DFT results

When GaSiO3 (P-31m, trigonal) is calculated with Boltzmann equation in r2SCAN, the wave-like tunneling fraction of the lattice thermal conductivity at 600 K from the Boltzmann transport equation with r2SCAN is 3.53 %, the max-to-min anisotropy ratio of the phonon thermal conductivity at 600 K from r²SCAN BTE calculations is 1.59, the smallest eigenvalue of the κ_L tensor at 600 K (r2SCAN-BTE) is 12.31 W m-1 K-1, the r2SCAN BTE mode-averaged phonon linewidth normalized by frequency at 600 K is 1.76 % and the Tr(κ_L)/3 (r2SCAN, T = 600 K) is 17.12 W m-1 K-1. We ran Boltzmann equation in r2SCAN on Al14Mg3O24 (Cm, monoclinic) and found that its wave-like tunneling fraction of the lattice thermal conductivity at 600 K from the Boltzmann transport equation with r2SCAN is 17.38 % and its r2SCAN BTE mode-averaged phonon linewidth normalized by frequency at 600 K is 2.05 %.